La2PtPd3Al4 (P-4m2), Ni-on-Al substitution (Ni_{Al}) (site 2 of 3), 1 out of 16 by DFT-r2SCAN → ΔE_sub 1.39 eV
Cs3Ag2Cl3I2 (I4/mmm) by DFT-r2SCAN → electron effective mass m* 0.42 mₑ